First-principles data

formula, symmetry, functional, surface energy [J m⁻²]
Lu16O15Se8S(010) surface, "Cm, #8", r2SCAN meta-GGA, 0.95